Computed values

Q: What does r2SCAN give for neutral interstitial C (C_{i}) in RuCu4Al10 in I4/mmm (30-atom simulation cell) (remark: doubtful: a reported test of magnetic order or of stability may not show what is said of it)?
A: The largest displacement magnitude among host-lattice atoms is 2.645 angstrom.

Q: What does r2SCAN give for neutral interstitial He (He_{i}) in KAgRuCl6 in P312 (27-atom simulation cell)?
A: The largest displacement magnitude among host-lattice atoms is 0.082 angstrom.

Task: estimate the r2SCAN result for the neutral Sc self-interstitial (Sc_{i}) in Sc4Sn3 in I-43d (28-atom simulation cell).
Answer: largest displacement magnitude among host-lattice atoms 0.250 angstrom

Q: What does r2SCAN give for a neutral Ag interstitial in SrAgCuGe2 in I-4m2 (25-atom cell)?
A: The largest displacement magnitude among host-lattice atoms is 2.994 angstrom.

Task: estimate the r2SCAN result for a neutral N vacancy (site 4 of 6) in ZrTi4NbN6 in P3m1 (48-atom cell) (remark: doubtful: the cells may differ in a second way, such as a distortion that only some of them made, so their differences needn't come from the stated change).
Answer: largest displacement magnitude among host-lattice atoms 0.128 angstrom

Task: estimate the r2SCAN result for a neutral N interstitial in Rh4ZnGe2 in P4/mmm (28-atom cell).
Answer: largest displacement magnitude among host-lattice atoms 0.423 angstrom

Q: What does r2SCAN give for neutral interstitial H (H_{i}) in TiW in R3 (32-atom simulation cell)?
A: The largest displacement magnitude among host-lattice atoms is 0.031 angstrom.

Task: estimate the r2SCAN result for the neutral Al self-interstitial (Al_{i}) in In4Al3P7 in R3m (42-atom simulation cell).
Answer: largest displacement magnitude among host-lattice atoms 0.209 angstrom

Q: What does PBEsol give for a neutral Xe interstitial in LiCa2NSe in P4/mmm (40-atom cell)?
A: The largest displacement magnitude among host-lattice atoms is 1.850 angstrom.

Task: estimate the r2SCAN result for the neutral La self-interstitial (La_{i}) in La6IrTe2 in P31m (27-atom simulation cell).
Answer: largest displacement magnitude among host-lattice atoms 1.059 angstrom

Task: estimate the r²SCAN+D3(BJ) result for neutral interstitial Li (Li_{i}) in beta-InSe (32-atom simulation cell).
Answer: largest displacement magnitude among host-lattice atoms 0.076 angstrom

Q: What does r2SCAN give for the neutral Ba self-interstitial (Ba_{i}) in ordered Ba0.0625Sr0.9375 in P4/mmm (32-atom simulation cell)?
A: The largest displacement magnitude among host-lattice atoms is 1.563 angstrom.

Task: estimate the r2SCAN result for a neutral Nb vacancy (13-fold site) in Nb5S2 in P-1 (28-atom cell).
Answer: largest displacement magnitude among host-lattice atoms 0.340 angstrom

Q: What does r2SCAN give for a neutral He interstitial in K2CrOF5 in C2/c (36-atom cell)?
A: The largest displacement magnitude among host-lattice atoms is 0.052 angstrom.

Task: estimate the r2SCAN result for the neutral Ba self-interstitial (Ba_{i}) in Ba2YPdO6 in Fm-3m (40-atom simulation cell).
Answer: largest displacement magnitude among host-lattice atoms 0.657 angstrom

Q: What does r2SCAN give for neutral interstitial O (O_{i}) in HfTi3VN5 in Cm (30-atom simulation cell)?
A: The largest displacement magnitude among host-lattice atoms is 0.370 angstrom.

Q: What does r²SCAN+D3(BJ) give for the neutral Sn self-interstitial (Sn_{i}) in Hf2SnSe5Te in Cm (27-atom simulation cell)?
A: The largest displacement magnitude among host-lattice atoms is 0.384 angstrom.

Task: estimate the r2SCAN result for a neutral V vacancy (8-fold site) in V8Ni in I4/mmm (27-atom cell).
Answer: largest displacement magnitude among host-lattice atoms 0.140 angstrom

Task: estimate the r2SCAN result for the neutral Ba self-interstitial (Ba_{i}) in BaMg4Ge3 in P4/mmm (32-atom simulation cell).
Answer: largest displacement magnitude among host-lattice atoms 0.241 angstrom

Task: estimate the r2SCAN result for neutral interstitial H (H_{i}) in BaAg10Zn2 in P-1 (26-atom simulation cell).
Answer: largest displacement magnitude among host-lattice atoms 0.091 angstrom

Task: estimate the r2SCAN result for a neutral Ru vacancy in LaRu2Zn2C in P4/mmm (24-atom cell).
Answer: largest displacement magnitude among host-lattice atoms 0.229 angstrom

Task: estimate the PBEsol result for the neutral In self-interstitial (In_{i}) in CuIn4MnSe8 in R3m (28-atom simulation cell).
Answer: largest displacement magnitude among host-lattice atoms 2.140 angstrom

Q: What does r2SCAN give for the neutral vanadium self-interstitial in Ba3Hf2VO9 in P-3m1 (30-atom simulation cell)?
A: The largest displacement magnitude among host-lattice atoms is 0.590 angstrom.

Q: What does r2SCAN give for the neutral Os self-interstitial (Os_{i}) in YOs2Si2 in I4/mmm (25-atom simulation cell)?
A: The largest displacement magnitude among host-lattice atoms is 0.619 angstrom.